Formula, Symmetry, Functional, Result
hexagonal Sc6RuSb2, P-62m, r²SCAN, stiffness matrix element C11 133 GPa; stiffness matrix element C12 64.7 GPa; stiffness matrix element C13 55.0 GPa; stiffness matrix element C33 117 GPa; stiffness matrix element C44 56.9 GPa
hexagonal La6RuIn2, P-62m, r²SCAN, minimum La–Ru interatomic distance 2.90 angstrom; minimum La–In interatomic distance 3.42 angstrom